Calculated properties

Compound, Space group, System, Functional, Single-atom spring constant k_max along the stiffest direction with all other atoms clamped [eV/Å²], on-site force constant along the intermediate principal axis (all other atoms fixed) [eV/Å²], Minimum principal value of the onsite force-constant tensor Φii (all other atoms clamped) [eV/Å²]
4H-SiC, P63mc, "O on C's site next to interstitial O, 4H polytype, charge 0, C1 but nearly Cs symmetry, atom: the other of the defect's two O, with 2 Si as neighbours", r²SCAN, 59.0, 15.9, 5.87